DFT results

compound  symmetry  case  theory  remark  result
an intermediate of the gas-phase ligand exchange Sc(acac)3 + BH3 → ScH(acac)2 + BH2OC(CH3)(CHC(CH3)(O))  -  singlet, with both the old and the new bonds; acac: acetylacetonate  PBE0-D3(BJ)//ωB97X-D3(BJ)  not checked against measurements  ΔH_298 with respect to the isolated reactants -95.6 kJ mol⁻¹
HfZrO4  Pc  Y on Hf's site, polar orthorhombic phase, Hf and Zr in alternate (001) planes, charge +1, spin 1, about C1 symmetry, nucleus: O with 2 Hf at 2.14 to 2.20 Å, 1 Zr at 2.32 Å and 1 O at 2.36 Å, with the most spin  PBEsol on HSE06 geometries  a lower, rearranged state exists; the defect's images may have set the spin's place  a_iso(¹⁷O) -14.3 MHz; electron–nuclear dipolar coupling constant T for ¹⁷O (A∥ = A_iso + 2T) -35.0 MHz; quadrupolar coupling constant χ of oxygen-17 -6.21 MHz; net unpaired spin inside the atomic Voronoi polyhedron 0.481 electrons
diamond cubic Si  Fd-3m  Bi on Si's site next to interstitial Si, charge 0, spin 1/2, about Cs symmetry  r2SCAN on HSE06 geometries  -  sum of Bi atomic spin populations 0.38 electrons; sum of Si atomic spin populations 0.62 electrons
zinc oxide  -  complex formed by substitutional Ga on the Zn site and an O vacancy, total magnetization (μB): 1 for q = +2, 0 for q = +1  DD-r2SCAN  one charge is never the lowest (negative U); the pair isn't bound at some charges; from an extrapolated curve; such barriers missed their lab check, and real ones can be far lower  classical hole-capture energy barrier from the crossing of the configuration-coordinate curves, initial charge +1 0.01 eV
amorphous mixed oxide of indium, gallium and zinc in the atomic proportions 2:1:3  -  36 Zn atoms, quenched structure 3, no defects  LAK on r2SCAN geometries  such values missed their lab check; a learned potential made the glass  overall mean magnitude of the ⁶⁷Zn NMR quadrupolar coupling C_Q 23.2 MHz; magnitude of the ⁶⁷Zn quadrupole coupling constant C_Q averaged over the 31 atoms with 4 O nearest neighbors 21.8 MHz
SnSSe (S-Sn-Se from the top) on GaSe in the AbbA CaB stacking  -  stacking sequence read from the bottom up, capital letters denote anions, lattice-matched by strain  rev-vdW-DF2  not checked against measurements  vacuum-aligned VBM (upper-side vacuum) -6.243 eV; E_C − E_vac,top -5.704 eV
NbO(OH)2-NHNbO(OH)2 + HF2⁻ reaction in water (Nb–N cleavage, cluster model of an oxidized Nb nitride surface)  -  3 additional explicit water molecules, 1 M etchant, pathway in which the metal first binds the incoming group  ωB97M-V/SMD//B3LYP-D4  this method missed its lab check; the change with temperature is unreliable; the vibrations don't confirm a saddle; the metal has fewer neighbors than in many solids, so may react far more easily than its film; the metal may hold too few waters; ωB97M-V's barriers on metals are below measured ones; forms with a further bridge, which can be much lower, were left out  per-bond log10 TST rate (rate in s⁻¹) for 1 M etchant at T = 80 °C 7.8
SiH2I2 adsorbed on 4H-SiC(0001), with one H on each top Si atom  -  coverage 1.02 per nm², intact  r2SCAN+rVV10  -  energy cost of deforming the surface to its adsorbed geometry 0.00 eV; energy cost of distorting the adsorbate from its free geometry to its adsorbed geometry 0.00 eV; interaction energy (E_int) of the distorted fragments, adsorbate and surface -0.31 eV; nonlocal dispersion component of E_ads -0.26 eV; ΔZPE of adsorption 0.01 eV; ω_max of the adsorbate (harmonic) 2259 cm-1
diffusion of the Ti vacancy along the Σ5 (001) twist grain boundary in rock-salt TiN  -  -  RPBE  not checked against measurements  migration activation energy E_a,m parallel to [310] 1.89 eV; migration activation energy E_a,m parallel to [-130] 1.89 eV; minimum migration barrier over directions, relative to the bulk value -1.64 eV; migration barrier in the easiest direction minus the bulk's, plus the segregation energy -2.51 eV
aqueous cleavage of the Si-N bond of SiH(OH)2-NHSiH3 (a cluster model of silicon nitride) by the HO2⁻ anion with its O-O bond intact  -  extra explicit waters: 3, etchant: 1 M, mechanism: associative  r2SCAN-D4/SMD//B3LYP-D4  this method missed its lab check; ωB97M-V's Si-N barriers are far below those from measured etch rates  effective activation Gibbs energy at 25 °C (maximum rise above the lowest preceding minimum, reactants included) 34.9 kJ mol⁻¹; per-bond log10 TST rate (rate in s⁻¹) for 1 M etchant at T = 25 °C 6.7
dissociation of adsorbed HCOOH into adsorbed COOH and H on CH2CHCH2-precovered Ir(211) (1.8 CH2CHCH2 per nm²)  -  in-plane cell area 1.09 nm²  RPBE//rev-vdW-DF2  the clean surface's value is doubtful  change in transition-state energy from the clean surface, with both energies relative to the gas 0.22 eV
the aqueous cleavage of the Si-Si bond of SiF3-SiH2SiH3 (a cluster model of silicon) by F⁻  -  3 further explicit waters, etchant at 1 mol/L, associative path  PBE0-D3(BJ)/SMD//B3LYP-D4  this method missed its lab check; no saddle was found, so a constrained structure stands in for it  relative Gibbs energy of TS1 (Si-F formation, 25 °C, separated reactants taken as zero) 29.4 kJ mol⁻¹
Ga diffusion along the (10-11)[1-210] symmetric tilt grain boundary in hcp Ru  -  -  RPBE  the same calculation in r2SCAN missed its lab check  activation energy for migration of the Ga–vacancy pair on Ru sites along [1-210] 1.77 eV; activation energy for migration of the Ga–vacancy pair on Ru sites along [10-1-2] 2.40 eV
surface reaction Si2H6(ads) → 2 SiH3(ads) on Si-terminated NiSi2(111) with 5.2 CH2CHCH2 per nm² coadsorbed  -  in-plane cell area 1.15 nm²  rev-vdW-DF2  this method missed its lab check on clean surfaces' barriers; the surface itself rearranges; the layer rearranges into a lower form than its reference; the layer has a lower arrangement that the search missed; counts from the reactant's rearranged layer; the search may have missed a lower arrangement of the layer; no saddle, and the path may rise further  peak energy of the proposed reaction pathway with respect to the adsorbed reactant 2.92 eV
gallium arsenide  -  W in an interstitial position, total magnetization (μB): 3 for q = +3, 2 for q = +2  HISS  this method missed its lab check  (3+/2+) defect level above the top of the valence band 0.15 eV; (3+/2+) defect level below the bottom of the conduction band 1.57 eV
monoclinic zirconium dioxide  P21/c  complex formed by substitutional C on the O site and substitutional Ti on the Zr site, charge -1, spin 1/2, on the O site with 4 Zr at a mean 2.21 Å, about C1 symmetry, nucleus: Zr with 6 O at 2.04 to 2.30 Å and 1 C at 2.35 Å, 2.35 Å from the atom with the most spin  PBEsol on HSE06 geometries  hardly checked against measurements for such a metal; this charge is never the stable one; the isotropic part is numerically unsure by about 3 MHz; the isotropic part lacks core polarization  ⁹¹Zr isotropic hyperfine coupling constant -59.1 MHz